PBEsol on rescaled r2SCAN geometries run on TaN (No. 187), S_i, S kicks out one N and occupies its site, S2 partial pressure of 1 bar, neglecting compound formation (remark: not checked against measurements; the small cell strains the interstitial, raising its energy) finished: log10 of the solubility in S atoms per host atom (100 °C) = -84.7, log10 of the solubility in S atoms per host atom (400 °C) = -49.2, log10 of the solubility in S atoms per host atom (800 °C) = -32.7
RPBE on rescaled r2SCAN geometries run on W (No. 223), S–vacancy complex, the lowest of the inequivalent W sites, equilibrium vacancy concentration, 1 bar S2, compound formation suppressed (remark: not checked against measurements) finished: log10 of the solubility in S atoms per host atom (100 °C) = -27.2, log10 of the solubility in S atoms per host atom (400 °C) = -17.0, log10 of the solubility in S atoms per host atom (800 °C) = -12.2
r²SCAN run on Al (No. 225), S–vacancy complex, vacancies in thermal equilibrium, S2 partial pressure of 1 bar, neglecting compound formation (remark: not checked against measurements) finished: log10 of the solubility in S atoms per host atom (100 °C) = -6.2, log10 of the solubility in S atoms per host atom (400 °C) = -4.8, log10 of the solubility in S atoms per host atom (800 °C) = -4.1
RPBE on rescaled r2SCAN geometries run on TiSi (No. 62), S_i, p(H2S) = p(H2) = 1 bar, assuming no compound formation (remark: not checked against measurements) finished: log10 of the solubility in S atoms per host atom (100 °C) = -46.2, log10 of the solubility in S atoms per host atom (400 °C) = -27.0, log10 of the solubility in S atoms per host atom (800 °C) = -17.9
PBEsol on rescaled r2SCAN geometries run on Mo3Si (Pm-3n), interstitial S, under 1 bar each of H2S and H2, if no compound forms (remark: not checked against measurements) finished: log10 of the solubility in S atoms per host atom (100 °C) = -76.9, log10 of the solubility in S atoms per host atom (400 °C) = -43.5, log10 of the solubility in S atoms per host atom (800 °C) = -27.9
PBEsol on rescaled RPBE geometries run on Co (No. 194), S–vacancy complex, ferromagnetic, equilibrium vacancy concentration, H2S and H2 at 1 bar each, assuming no compound formation (remark: not checked against measurements) finished: log10 of the solubility in S atoms per host atom (100 °C) = -5.9, log10 of the solubility in S atoms per host atom (400 °C) = -3.7, log10 of the solubility in S atoms per host atom (800 °C) = -2.5